[r²SCAN] VGaFe₂ [P4/mmm, tetragonal]: wavenumber of the lowest-lying optical phonon at the Brillouin zone centre (negative if imaginary) = 159.8 cm-1
[PET-MAD-S 1.6 (machine-learned potential)] powellite (CaMoO₄): wavenumber of the lowest-lying optical phonon at the Brillouin zone centre (negative if imaginary) = 111.8 cm-1